Computed values

crystal	space group	method	remark	formation energy [eV/atom]
rhombohedral CuRhIrBa	R3m	HSE06	doubtful: it includes the strain energy of another functional's geometry	-0.15
monoclinic SnZrHf₂S₈	Pm	vdW-DF-C09	doubtful: it includes the strain energy of another functional's geometry	-1.47